Computed values

Q: What does r²SCAN give for RuNb₈(1 0 1) surface (I4/mmm) (6.1 Å thick film)?
A: The surface energy is 2.70 J/m².

Q: What does PET-OMAD-S (machine-learned potential) give for the (110) surface of MgLa4Cu (P4/mmm) (10.4 Å film)?
A: The surface energy is 0.65 J/m².

Task: estimate the GGA-PBEsol result for Hf₂ScSi₂(1 0 0) surface (P4/mbm) (14.0 Å thick film).
Answer: surface energy 2.30 J/m²

Task: estimate the HISS result for Rh₃Ta(0001) surface (P6₃/mmc) (11.0 Å thick film) (remark: doubtful: it includes the strain energy of another functional's geometry).
Answer: surface energy 2.75 J/m²

Q: What does r²SCAN give for the (110) surface of Pd4AuZn5 (P4/mmm) (6.1 Å film)?
A: The surface energy is 1.34 J/m².

Task: estimate the rev-vdW-DF2 result for In₂AgCa₃(1 1 0) surface (P4/mmm) (10.5 Å thick film) (remark: doubtful: it includes the strain energy of another functional's geometry).
Answer: surface energy 0.72 J/m²

Task: estimate the r²SCAN result for Ni₃Fr₂Te₄(1 1 0) surface (Fmmm) (11.4 Å thick film).
Answer: surface energy 0.56 J/m²

Task: estimate the GGA-PBEsol result for the (11-20) surface of ZnSn2Bi (R3m) (6.5 Å film).
Answer: surface energy 0.45 J/m²